[r²SCAN] HfMgN2 [I41/amd]: effective mass of electrons = 0.28 m_0
[r2SCAN+rVV10] Br2I2K2Mg [C2/m]: electron effective mass along the b axis = 0.27 m_0, electron effective mass at 20° from the c axis = 0.35 m_0, electron effective mass m* along a direction tilted 20° from the reciprocal axis a* = 0.42 m_0
[HSE06] Ag6F12Mn [R-3]: calculated band gap in one spin channel = 3.63 eV
[r²SCAN] IrLa6Pt2Ru [R3], iridium-193 Mössbauer spectra: Ir isomer shift relative to Ir metal = 3.50 mm/s